Computed values

[PBEsol+DMFT] monoclinic NiWO4 (P2/c, #13), antimony dopant on a tungsten site, with 12.5% antimony (remark: not the ground state): largest lasting moment of a d shell in the paramagnet = 1.823 μB, largest instantaneous moment of a d shell = 1.879 μB
[PBEsol+DMFT] trigonal Co2In3 (P-3m1, #164), neutral vacant cobalt site, 30-atom simulation cell: largest lasting moment of a d shell in the paramagnet = 0.518 μB, largest instantaneous moment of a d shell = 1.466 μB
[PBEsol+DMFT] cubic WMn2Ga (Fm-3m, #225), neutral vacant manganese site, 32-atom simulation cell: largest lasting moment of a d shell in the paramagnet = 1.176 μB, largest instantaneous moment of a d shell = 2.205 μB
[PBEsol+DMFT] tetragonal AgCu2MnSe4 (I-42m, #121): largest lasting moment of a d shell in the paramagnet = 2.776 μB, largest instantaneous moment of a d shell = 3.170 μB
[PBEsol+DMFT] trigonal VW2TaS8 (P3m1, #156): largest lasting moment of a d shell in the paramagnet = 0.581 μB, largest instantaneous moment of a d shell = 1.852 μB
[PBEsol+DMFT] tetragonal Co2NiCuAl4 (P4/mmm, #123), neutral vacant nickel site, 32-atom simulation cell: largest lasting moment of a d shell in the paramagnet = 0.329 μB, largest instantaneous moment of a d shell = 1.353 μB
[PBEsol+DMFT] rhombohedral RhMn3Te8 (R-3m, #166), sheet, 1-layer: largest lasting moment of a d shell in the paramagnet = 3.166 μB, largest instantaneous moment of a d shell = 3.386 μB
[PBEsol+DMFT] orthorhombic MnFeB2 (Amm2, #38), neutral antisite manganese on the iron sublattice, 24-atom simulation cell: largest lasting moment of a d shell in the paramagnet = 1.485 μB, largest instantaneous moment of a d shell = 2.350 μB
[PBEsol+DMFT] tetragonal MgNiAu6 (P4/mmm, #123), neutral antisite gold on the nickel sublattice, 32-atom simulation cell: largest lasting moment of a d shell in the paramagnet = 0.565 μB, largest instantaneous moment of a d shell = 1.004 μB
[PBEsol+DMFT] trigonal Mo3VSeTe7 (P3m1, #156), sulfur dopant on a tellurium site (site 6 of 7), 1 out of 21: largest lasting moment of a d shell in the paramagnet = 0.708 μB, largest instantaneous moment of a d shell = 1.966 μB
[PBEsol+DMFT] hexagonal V5P3 (P6_3/mcm, #193): largest lasting moment of a d shell in the paramagnet = 0.313 μB, largest instantaneous moment of a d shell = 1.909 μB
[PBEsol+DMFT] trigonal Nb6WCN6 (P3m1, #156), tantalum dopant on a niobium site (site 2 of 6), with 5.56% tantalum: largest lasting moment of a d shell in the paramagnet = 0.087 μB, largest instantaneous moment of a d shell = 1.619 μB